Simulation summary

YAlN₂ (I4̄2d, No. 122) by mTASK => theoretical band gap 4.26 eV
ordered AlAs₀.₅Sb₀.₅ (Pmn2₁, No. 31), at 4.5 GPa by HSE06 hybrid DFT => theoretical band gap 1.36 eV
Ge₂N₂O (Cmc2₁, No. 36) by HSE06 hybrid DFT => theoretical band gap 4.43 eV
tantalum arsenide (TaAs) (I4₁md, No. 109) by r2SCAN+SOC => theoretical band gap 0.00 eV
InGa₅Se₅S (Cm, No. 8), at 4 GPa by HSE06+D3(BJ) => theoretical band gap 1.39 eV
NaRhSe₂ (R3m, No. 160) by TASK => theoretical band gap 1.32 eV
strontium stannate (SrSnO₃) (Imma, No. 74) by DD-RSH-CAM => theoretical band gap 4.92 eV [measured: SrSnO3 (Pnma): optical gap 3.88 eV (298 K, direct allowed transition, undoped, UV-visible absorption)]
NbWMo₄ (Cmm2, No. 35) by optB88-vdW => theoretical band gap 0.00 eV
sodium hydride (NaH) (Fm3̄m, No. 225) by HSE06@PBE => theoretical band gap 4.85 eV
Si2CN4 (Aea2), +1% biaxial strain in the (001) plane, other dimensions held by DFT (PBEsol) => theoretical band gap 4.28 eV
Hf3NbC4 (P4/mmm) by SCAN => theoretical band gap 0.00 eV
Au₄In₇Pd (P4̄3m, No. 215) by HSE06 hybrid DFT => theoretical band gap 0.00 eV